With HSE06, we obtain for CoPt3 (Pm-3m) (+2% biaxial strain in the (110) plane) a calculated band gap of 0.00 eV.

Calculations on CH3Cl3Sn (Pnma) with HSE06+D3 yield a calculated band gap of 5.34 eV.

With r2SCAN, we obtain for Pt3Si4 (C2/m, monoclinic) a calculated band gap of 0.00 eV.

Calculations on Y3PbC (Pm-3m, cubic) (+1.6% biaxial (110) strain at constant perpendicular cell length) with LDA yield a calculated band gap of 0.00 eV.

Calculations on Ba3ZnP2O (P4/mmm, tetragonal) (under an applied pressure of 3 GPa) with HSE06 yield a calculated band gap of 1.05 eV.

Calculations on YP5 (P21/m) (+2% uniaxial strain along [100]) with M06-2X yield a calculated band gap of 2.73 eV.

With vdW-DF-cx, we obtain for C20H20F6O4PS12 (P-1, triclinic) (-0.75% uniaxial strain parallel to [010]) a calculated band gap of 0.00 eV.

Calculations on Cs4CrGeBr12 (R-3m) (+1.5% uniaxial strain along [0001]) with PBEsol yield a calculated band gap of 0.00 eV.

With LC-ωPBE, we obtain for AuRhSe2 (P63/mmc, hexagonal) (sheared by +4.5% between the [0001] and [11-20] axes) a calculated band gap of 5.05 eV.

With M06-2X, we obtain for ordered AuAl0.25Ga0.75Te2 (P1, triclinic) a calculated band gap of 3.79 eV.

Calculations on lithium disulfide (P63/mmc, hexagonal) with MN15 yield a calculated band gap of 4.39 eV.

With rVV10, we obtain for xenon (Im-3m, cubic) (under an applied pressure of 1.5 GPa) a calculated band gap of 5.88 eV. In experiments on Xe (fcc, Fm-3m) at ambient pressure, the band gap is 9.3 eV.